{"compound": "T-phase (P42/nmc) ZrO2 (112) film with 8 layers of metal ions and vacuum on both sides", "system": "1 oxygen per 37 Å² of each face exchanged for 2 fluorine apiece, indices for lattice parameters 3.6, 3.6 and 5.2 Å", "method": "r²SCAN on r²SCAN+rVV10 geometries", "remark": "not checked against measurements", "bulk energy of the parent phase with respect to monoclinic P21/c bulk [meV per cation]": 79.8}
{"compound": "free-standing HfO2 slab (parent phase: polar orthorhombic Pca21, orientation: (001), cation layers: 3)", "system": "polar along c, 1×2 lateral cell, O²⁻ excess on the positive face and equal deficit on the negative face, each 1 per 52 Å²", "method": "LDA on r²SCAN+rVV10 geometries", "remark": "not checked against measurements", "bulk energy of the parent phase with respect to monoclinic P21/c bulk [meV per cation]": 48.6}
{"compound": "T-phase (P42/nmc) Hf0.5Zr0.5O2 (001) film with 6 layers of metal ions and vacuum on both sides", "system": "indices in the a, b, c = 3.6, 3.6, 5.2 Å setting, Hf/Zr alternating plane by plane, after adsorption of 2 NH3 per side per 26 Å² cell", "method": "r²SCAN+rVV10", "remark": "not checked against measurements", "bulk energy of the parent phase with respect to monoclinic P21/c bulk [meV per cation]": 94.5}